Simulation summary

crystal, space group, functional, result
KNaBa2B12Se2, "C2221, no. 20", r²SCAN, shear modulus 48 GPa; Young's modulus 118 GPa
Ti2GeO6, Fddd, HSE06, volume 11.1 Å³ per atom
HfWN2, "P63/mmc, no. 194", r²SCAN, bulk modulus 297 GPa
CaLaAlGeN4, "P21, no. 4", an estimate of Ce³⁺'s light (r2SCAN+U ΔSCF and a learned potential's force constants), estimated Stokes shift of Ce³⁺ 0.19 eV; estimated width of each of Ce³⁺'s two emission bands at 300 K 180 meV